{"compound": "hexagonal Ba5Al6", "space_group": "P-6m2", "method": "PBEsol", "DOS within ~0.4 eV of EF [states/eV per atom]": 0.682}
{"compound": "orthorhombic Mg5Rh6Cu", "space_group": "Immm", "system": "(001) surface plane, 19.4 Å film", "method": "r2SCAN", "mean distance to the closest neighbouring atom [Å]": 2.605, "separation of the film's two opposite outermost atomic planes [Å]": 17.76, "separation of the closest pair of atoms [Å]": 2.518}
{"compound": "tetragonal V2MoCr", "space_group": "P4/mmm", "system": "(110) surface plane, 8.4 Å film", "method": "PBEsol", "specific surface energy [J m⁻²]": 3.01}
{"compound": "orthorhombic RbBa2TaO5", "space_group": "Immm", "method": "PBEsol", "remark": "doubtful", "harmonic average of the effective mass of holes over crystal directions [m_e]": 2.811}
{"compound": "trigonal HfZrSe2Te2", "space_group": "P-3m1", "system": "neutral tellurium on the selenium site (TeSe) (next to 3 Hf), 48-atom cell", "method": "LDA", "DOS within ~0.4 eV of EF [states/eV per atom]": 0.247}
{"compound": "trigonal NbVC", "space_group": "P3m1", "system": "neutral carbon monovacancy (v_C) (next to 6 V), 36-atom cell, from the pure elements", "method": "optB88-vdW", "remark": "doubtful: it includes the strain energy of another functional's geometry", "E_f [eV]": 2.92}
{"compound": "orthorhombic MgZr3Pt2PdAl2", "space_group": "Amm2", "method": "BEEF-vdW", "average volume per atom [Å^3/atom]": 18.5}
{"compound": "monoclinic InHBr", "space_group": "C2/m", "system": "(001) surface plane, 4.5 Å film", "method": "PET-OMAD-S (machine-learned potential)", "specific surface energy [J m⁻²]": 0.09}
{"compound": "hexagonal TaCo6Si6", "space_group": "P6/mmm", "system": "(10-11) surface plane, 10.9 Å film", "method": "r2SCAN", "electron work function [eV]": 5.05}
{"compound": "LiSnBr3", "space_group": "P21/m", "system": "(010) surface, 8.6 Å film", "method": "MS2", "calculated bandgap [eV]": 3.25}
{"compound": "triclinic HfNb3In2", "space_group": "P1", "method": "PBEsol", "remark": "doubtful: it relaxed to a cell whose proportions differ from the given one's by over 8%", "calculated bandgap [eV]": 0.00}
{"compound": "monoclinic Y2ScAlO6", "space_group": "P21/c", "method": "PBEsol", "ΔHf [eV per atom]": -3.52}
{"compound": "monoclinic Pd6ZnIn5", "space_group": "C2/m", "system": "(010) surface plane, 13.7 Å film", "method": "r2SCAN+SOC", "remark": "doubtful: it includes the strain energy of another functional's geometry", "specific surface energy [J m⁻²]": 0.87}
{"compound": "monoclinic Ba2Cu2O3", "space_group": "C2/m", "system": "(100) surface plane, 6.5 Å film", "method": "PBEsol", "ionisation energy [eV]": 3.42}
{"compound": "KCuS", "space_group": "P63/mmc", "system": "neutral Cu interstitial, 24-atom cell", "method": "vdW-DF2", "remark": "doubtful: the moment doesn't fit the electron count, so bands are partly filled on this k-mesh", "net magnetic moment of the simulation cell (spin only) [Bohr magnetons]": 0.875, "maximum local spin moment [Bohr magnetons]": 0.150}
{"compound": "trigonal BaRhBiO6", "space_group": "P312", "system": "(11-20) surface plane, 8.1 Å film", "method": "HSE06", "ionisation energy [eV]": 6.48}
{"compound": "BaPtAuBi2", "space_group": "P21/m", "system": "(100) surface, 10.0 Å film", "method": "PBEsol", "specific surface energy [J m⁻²]": 0.62}
{"compound": "Ti8Ge4AlSnPb2", "space_group": "C2/m", "method": "LDA+SOC", "remark": "doubtful: it includes the strain energy of another functional's geometry", "ΔHf [eV per atom]": -0.28}
{"compound": "tetragonal Ta3NbMo2", "space_group": "P4/mmm", "system": "(110) surface plane, 9.1 Å film", "method": "PBEsol", "DOS within ~0.2 eV of EF [states/eV per atom]": 0.995}
{"compound": "tetragonal BaFe2Si2", "space_group": "I4/mmm", "system": "(101) surface plane, 7.6 Å film", "method": "LDA", "remark": "doubtful: the result may owe much to the strain of another method's geometry", "total magnetic moment per atom [μB/atom]": 0.71}
{"compound": "monoclinic InGaAl4P2Sb4", "space_group": "Cm", "method": "PBEsol", "remark": "doubtful", "average ε∞": 12.39, "orientationally averaged refractive index in the long-wavelength limit": 3.521}
{"compound": "TaNbW2S8", "space_group": "P3m1", "system": "neutral W vacancy (site 1 of 2), 36-atom cell", "method": "r2SCAN", "DOS within ~0.4 eV of EF [states/eV per atom]": 0.380}
{"compound": "orthorhombic PbClBr", "space_group": "Pnma", "system": "tin-for-lead substitution (SnPb), 1 in 8", "method": "HSE06", "a-axis lattice constant [Å]": 7.921, "cell length b [Å]": 4.597, "c-axis lattice parameter [Å]": 9.574, "⟨d⟩ from the doped site to its 9 NNs [Å]": 3.276, "relative change in volume per atom [%]": 0.573}
{"compound": "monoclinic Ag2Ga2SO3", "space_group": "C2", "method": "optPBE-vdW", "remark": "doubtful: it includes the strain energy of another functional's geometry", "ΔHf [eV per atom]": -1.12}